Simulation summary

BrKO3 (space group R3m), (11-20) surface, t_film = 8.9 Å
functional: DFT (PBEsol)
electron affinity: 2.44 eV

Cd6SbSn (space group P4/mmm)
functional: r2SCAN+rVV10
remark: doubtful
density of states within about 0.4 eV of the Fermi level: 0.301 states/eV per atom

vacancy-ordered double perovskite Rb2SnBr6 (space group Fm-3m), (111) surface, 12.3 Å film
functional: MACE-MPA-0 (machine-learned potential)
surface energy: 0.04 J/m²

BiPd2Sb (space group P-6m2), (11-20) surface, t_film = 10.5 Å
functional: WC
density of states within about 0.2 eV of the Fermi level: 0.532 states/eV per atom

Be2YNbSi2 (space group P-3m1)
functional: DFT (r2SCAN)
volume: 14.9 Å³ per atom

WMo3 (space group Cmmm)
functional: DFT (PBEsol)
density of states within about 0.2 eV of the Fermi level: 0.600 states/eV per atom
mean Fermi velocity: 7.241 10⁵ m/s

Rh3Si2 (space group P-3m1), (0001) surface, 10.1 Å film
functional: DFT (PBEsol)
mean distance to the nearest neighbour: 2.388 Å
distance between the film's outermost nuclei: 8.070 Å
shortest distance between two atoms: 2.346 Å

OsGa3 (space group P42/mnm), (001) surface, 6.7 Å film
functional: DFT (r2SCAN)
remark: doubtful: it includes the strain energy of another functional's geometry
surface energy: 2.05 J/m²